Simulation summary

compound	symmetry	case	functional	volume [Å³/atom]
CaNiPN	P4/nmm	-	MACE-MPA-0 (machine-learned potential)	13.7
K2NaVO8	I-42m	-	DFT (r2SCAN)	13.2
In5As4Sb	R3m, #160	+1.5% uniaxial strain along [11-20]	PET-MAD-S 1.6 (machine-learned potential)	29.8
Pt2Al3	P-3m1, #164	-	DFT (PBEsol)	15.9